DFT results

Compound	Space group	System	Functional	Remark	m$_e$* [m_0]	measured
cubic double perovskite Sr$_2$AlNbO$_6$	-	-	AM05	-	0.85	-
Se2 Si1	No. 72	+1.5% uniaxial strain along [100]	rev-vdW-DF2	doubtful: it relaxed to a cell whose proportions differ from the given one's by over 8%	0.58	-
F6 Pb1 Rb1 Rh1	No. 216	-	MN15-L	-	0.75	-
ordered PbZr$_{0.5}$Ti$_{0.5}$O$_3$	No. 123	-	mBJ	doubtful	1.01	-
montroydite (HgO)	-	-2.4% uniaxial strain along [010], other dimensions held	r2SCAN+D3(BJ)	-	1.21	-
B-Ta$_2$O$_5$	No. 15	-1% biaxial strain in the (100) plane	r2SCAN	-	2.35	-
Hf1 K2 Li2 S4	No. 12	-	HISS	doubtful	0.54	-
C$_{20}$H$_{16}$Br$_2$	No. 2	-	rVV10	doubtful	1.55	-
half-Heusler TiNiPb	-	-	HSE06	-	0.51	-
Ga4 In3 N7	No. 160	-	HSEsol	-	0.24	-
Ge3 S5 Se1	No. 146	-	r2SCAN+rVV10	-	0.35	-
Ba2 H3 N3 Sr4	No. 12	+1.5% biaxial strain in the (010) plane	PBEsol	-	0.56	-
fcc Ar	No. 225	at 8 GPa	HSE06+D3	-	0.45	Ar (solid, Fm-3m) at ambient pressure: electron mass = 0.5 m_e (from Wannier series of Xe impurity, impurity exciton spectra)
Mg3 Se5 Te1 Zn3	No. 156	-	PBEsol	-	0.13	-
C	No. 12	-1% uniaxial strain along [100]	HSE06	-	0.42	unstrained C (diamond, Fd-3m): electron mass = 0.386 m_e (single crystal, conductivity, time-resolved cyclotron resonance)
C$_3$H$_{12}$AlN	No. 160	on the lattice of C3H12GaN	rVV10	-	1.71	-
C7H5NS5	P-1	-	HISS	-	1.56	-
ordered Cs$_2$PdTe$_{1.5}$Se$_{0.5}$	No. 36	Cm order with 50% unlike pairs	optB88-vdW	-	0.60	-
Al1 Cr1 Lu2 O6	No. 123	-	AM05	not the ground state	0.48	-
Ca1 Hf1 N2 O8	No. 147	-	mBJ	doubtful	3.07	-
Pb1 S1	No. 186	+2% biaxial strain in the (0001) plane	GLLB-SC	-	0.28	unstrained Pb1 S1 (Fm-3m): electron mass = 0.1 m_e
wurtzite LiBr	No. 186	at 4.5 GPa	optB88-vdW	-	0.38	-
ordered Ba$_{0.5}$Sr$_{0.5}$GaF$_5$	No. 5	-	LDA	-	0.57	-
BaLaNO	R3m	-0.8% biaxial strain in the (0001) plane	PBEsol	-	0.73	-